4H-SiC(0001), with one H on each top Si atom, after replacing 1.0 H per nm² by Cl, 0.98 nm² cell by r2SCAN+rVV10 (remark: on the hexagonally stacked one of this polytype's two terraces; this method missed its lab check on level shifts) => vacuum level shift relative to the unmodified surface, referenced to the electrostatic potential deep in the slab 0.16 eV